YTi<sub>2</sub>Al<sub>4</sub> (I4/mmm, no. 139) by GGA-PBEsol => cell volume per atom 18.0 Å³/atom
ZrTa<sub>2</sub>Ti<sub>3</sub>Sn<sub>3</sub> (Amm2, no. 38) by GGA-PBEsol => cell volume per atom 19.0 Å³/atom
ordered Cd<sub>0.5</sub>Hg<sub>0.5</sub>S<sub>0.75</sub>Se<sub>0.25</sub> (Pm, no. 6), -1.5% biaxial strain in the (010) plane by GGA-PBEsol => cell volume per atom 25.5 Å³/atom
Nb<sub>2</sub>AlN (P6<sub>3</sub>/mmc, no. 194) by r²SCAN => cell volume per atom 13.9 Å³/atom